First-principles data

| compound | space group | method | result |
|---|---|---|---|
| Ir<sub>5</sub>CuZn<sub>6</sub> | Cmmm | r²SCAN | reflectance at 450 nm 52 %; reflectance at 550 nm 52 %; reflectance at 633 nm 56 %; reflectance at 650 nm 57 % |
| Ta4Cr3Mn | P4/mmm | r²SCAN | avg. Bader vol. (Ta) 15.8 Å^3; avg. Bader vol. (Cr) 13.3 Å^3; avg. Bader vol. (Mn) 14.1 Å^3 |
| NH4CuPO4·H2O | Pmn21 | r2SCAN+rVV10 | density 2.79 g cm⁻³ |
| CuMg<sub>6</sub>CoO<sub>8</sub> | P4/mmm | r2SCAN+U | real part ε<sub>1</sub> of the complex permittivity for 633 nm light 1.4; imaginary part of the dielectric function at 633 nm 1.3 |
| Ba2Cu(OH)6 | P21/c | r2SCAN shifted to the HSE06 gap | n(0) 1.69; ε<sub>∞</sub> 2.85; real part of the complex refractive index at 589 nm 1.70; Δn(λ → ∞) 0.028; double refraction for 589 nm light 0.032; Abbe no. 57 |
| KTbSiS<sub>4</sub> | P2<sub>1</sub> | r2SCAN+rVV10 | V/N 24.2 Å³/atom |
| YCu6O8 | Fm-3m | r²SCAN | density of states at the Fermi level 0.087 per eV per atom |
| NaRuCl<sub>6</sub> | R-3m | r2SCAN+rVV10 shifted to the HSE06 gap | refractive index at 589 nm (E ⊥ c) 2.92; index of refraction along c at a wavelength of 589 nm 2.79 |